non-crystalline InGaZnO4 formed by cooling at 3 kelvin per picosecond, O atom (bonded to 1 In and 2 Ga; 3.24 Å from the defect) at an O vacancy (charge 0; the missing O was bonded to 1 In, 1 Ga and 2 Zn; nearest metals Zn at 1.4 Å, Zn at 1.7 Å, In at 2.3 Å, Ga at 2.7 Å and Ga at 3.1 Å); HSE06 on r2SCAN geometries (remark: such values missed their lab check; a learned potential made the glass; includes a lasting rearrangement of the glass); quadrupole coupling C_Q of ¹⁷O: 3.82 MHz
hydroxylated α-cristobalite SiO2(101) (single silanols, 4.9 OH/nm²), O atom (in C3H9AlNO; bonded to C and Al; accepting an H bond from O) of the adsorbed product of the step O-AlMe(OiPr)* + NH3 → O-Al(NH2)(OiPr)* + CH4 (earlier: AlMe2(OiPr) monomer binds at O-H and loses Me as CH4), coverage 0.61 per nm²; r2SCAN on r2SCAN+rVV10 geometries (remark: the product may have lower forms); Bader charge of O (ground state): -1.38 e; Bader charge of O (with the core hole, counting its charge): -0.78 e; adsorbate's gain of Bader electrons with the core hole (which overstates the charge transfer): 0.12
clean (0001) surface of ruthenium, tetrakis(tert-butoxo)hafnium adsorbed on a full inhibitor layer of 3-hexyne (bound by hexyne → C6H9* + ½ H2; 3.2 per nm²), less one molecule per cell,, 1.57 nm² cell; transition-state theory on r2SCAN+rVV10 (remark: not checked against measurements; with estimated vibrations); log10 of the rate constant of molecular desorption in s⁻¹ (150 °C): 11.5
Zr at the Σ17 (530)[001] STGB in bcc Mo, one solute atom per 0.87 nm²; RPBE (remark: the same calculation in r2SCAN missed its lab check); segregation energy from a substitutional site in bulk Mo (negative if bound) (most stable site): -0.64 eV
SiN:H (amorphous, H content 20 at.%, model Si44N62H26), reaction Si-H + CH3OH → Si-OCH3 + H2 of one molecule with one Si-H bond, at one 1.47 Å bond picked as typical, with the attacked Si bonded to H at 1.47, N at 1.70, N at 1.73 and N at 1.78 Å, and the leaving H to 1 Si; r2SCAN+rVV10 (remark: barely checked against measurements; the glass is a bond-switching model; probably about 0.2 eV too low, to judge by coupled cluster on molecules); transition-state energy (relative to the free gas and the empty glass): 1.96 eV; activation barrier (from the molecule's lowest state beside the bond): 1.55 eV
an O vacancy near the interface of amorphous Al2O3 on amorphous In3GaZn2O8, 0.4 Å into the amorphous Al2O3 from interface 2; HISS (remark: one site in one model; a metastable level in HSE06; includes a wider rearrangement of the stack; the same calculation in HSE06 missed its lab check); transition level above valence band of amorphous In3GaZn2O8 (+1/0): 2.57 eV
hydroxylated monoclinic HfO2(-111), with 2.3 terminal OH and 2.3 bridging OH per nm², reaction O-H* + SiMe2(NMe2)2 → O-SiMe2(NMe2)* + HNMe2 (first ligand exchange), 1.31 nm² cell; RPBE//r2SCAN+rVV10 (remark: r2SCAN+rVV10 missed its lab check on barriers; a higher saddle may lie on the way; a lower path may exist; other bonds change too; the barrier may be largely the molecule's release from another site); reverse barrier (from the adsorbed products): 1.42 eV
diamond cubic silicon in Fd-3m, point defect Mo_Si, charge -1, spin 1/2, about D2d symmetry, nucleus: Mo with 4 Si at 2.41 Å, part of the defect and with the most spin; PBEsol on HSE06 geometries (remark: transition-metal guests' couplings missed their lab check; the orbital term is left out, and may be large); isotropic ⁹⁵Mo hyperfine coupling a: 17.6 MHz; axial ⁹⁵Mo hyperfine coupling b (A∥ = a + 2b): -15.1 MHz